tungsten (W) (Im-3m), ordered alloy with Nb substituting for 1 of 16 W atoms, charge-neutral W15Nb cell with Pm-3m symmetry, uniaxial tensile loading along [100], all other stress components relaxed to zero by DFT (PBEsol) (remark: not checked against measurements; earlier instabilities weren't tested; too small to tell from the k-mesh's error) => ideal tensile strength change (σ_alloy − σ_host)/σ_host 1.3 %